Calculated properties

[ωB97X-D3(BJ)] gaseous Si2H6⁻, doublet, anion of: disilane (remark: the ion is at best metastable): largest H-Si-Si angle (at the central atom) = 144 degrees